Simulation summary

We ran r2SCAN on Fe3Co2 [R-3m] and found that its bulk modulus is 209 GPa.
We ran r2SCAN on CaY2O4 [I-42d] and found that its bulk modulus is 133 GPa.
When TiCrB3 [Cmcm] is calculated with r2SCAN, the bulk modulus is 205 GPa.
When Nb3V2Te4 [Cm] is calculated with r2SCAN, the bulk modulus is 51 GPa.